DFT results

| compound | case | theory | closest Cu-N separation at the solute atom [Å] | closest Cu-Ta separation at the solute atom [Å] | Bader charge of solute Cu [e] | Hirshfeld magnetic moment of the Cu solute [Bohr magnetons] | Voronoi volume of the Cu solute [Å^3] |
|---|---|---|---|---|---|---|---|
| (11$\bar{2}$1) twin boundary of WC-structure TaN doped with Cu on an interstitial site | lowest-energy site, one solute atom per 0.66 nm² | DFT (r2SCAN) | 1.78 | 2.43 | 0.12 | 0.00 | 11.2 |